Simulation summary

Calculations on rutile GeO2 (P42/mnm) with Cl on 1.04% of the O sites (7.5×10²⁰ cm⁻³) (periodic array of neutral dopants, at the undoped r2SCAN lattice, no spin-orbit coupling) with LAK on r²SCAN geometries (remark: not checked against measurements) yield a cell volume times rms matrix element of the dopant potential between conduction states separated by 0.62 Å⁻¹ and lying 1.07 eV from the band edge of 89 eV Å³.